ordered AgIn0.75Ga0.25O2 [P-3m1, No. 164] by PBEsol -> lowest optical phonon at the zone centre (negative if imaginary) 16.99 cm⁻¹, mean lattice thermal conductivity at 300 K 9.866 W/(m K), lattice thermal conductivity across the c axis at 300 K 8.578 W/(m K), lattice thermal conductivity along the c axis at 300 K 12.44 W/(m K), mean lattice thermal conductivity at 300 K with a single isotope of each element 9.915 W/(m K)
CaYCuSe3 (calcium yttrium copper selenide) [Cmcm, No. 63] by r²SCAN -> lowest optical phonon at the zone centre (negative if imaginary) 54.92 cm⁻¹
ordered Cd0.5Hg0.5Se [P3m1, No. 156] by SevenNet-l3i5 (machine-learned potential) -> lowest optical phonon at the zone centre (negative if imaginary) 20.73 cm⁻¹
BiIn2P [R3m, No. 160], using the In2PSb cell parameters by PET-MAD-S 1.6 (machine-learned potential) -> lowest optical phonon at the zone centre (negative if imaginary) 20.11 cm⁻¹